First-principles data

MS2 predicts that Ge4RuP4 [P1] (-1.5% uniaxial strain along [100]) has an electron effective mass of 0.26 m₀.

GGA-PBEsol gives indium orthovanadate (InVO<sub>4</sub>) [I4<sub>1</sub>/a] (shear strain of +3% between the [100] and [001] directions) an electron effective mass of 1.12 m₀.

GGA-PBEsol predicts that barium metaniobate (BaNb<sub>2</sub>O<sub>6</sub>) [Pmma] (+2.4% equibiaxial strain in (001)) has an electron effective mass of 0.63 m₀.

r²SCAN gives InTlNi<sub>4</sub>Hf<sub>4</sub>Sb<sub>2</sub> [I-4] (lattice fixed to that of Hf<sub>4</sub>Pt<sub>4</sub>TlInSb<sub>2</sub>) (remark: doubtful) an electron effective mass of 0.57 m₀.

GGA-PBEsol predicts that PbSrH<sub>2</sub>O<sub>2</sub>ClBr [P3m1] (uniaxial strain ∥ [11-20]: -0.8%) has an electron effective mass of 0.46 m₀.

GFN1-xTB (tight binding) predicts that B<sub>2</sub>PN [I-42d] has an electron effective mass of 0.69 m₀.

GAM predicts that Ga<sub>2</sub>InSc<sub>2</sub>N<sub>5</sub> [P-1] (ordered P-1 structure with 56% unlike-atom pairs) (remark: doubtful) has an electron effective mass of 0.21 m₀.

rev-vdW-DF2 predicts that C6H8P2O4S [P21/m] has an electron effective mass of 2.73 m₀.

HSE06 predicts that ZrHf<sub>2</sub>GeO<sub>8</sub> [C2/m] has an electron effective mass of 0.61 m₀.

r²SCAN gives ScTlF<sub>6</sub> [R-3] an electron effective mass of 0.88 m₀.

GGA-PBEsol gives In<sub>2</sub>BN<sub>3</sub> [P3m1] (remark: doubtful: the gap is so narrow that the bands may be inverted) an electron effective mass of 0.06 m₀.

GGA-PBEsol predicts that In<sub>2</sub>CaSiO<sub>6</sub> [Cc] (-1.2% equibiaxial strain in (001)) has an electron effective mass of 0.34 m₀.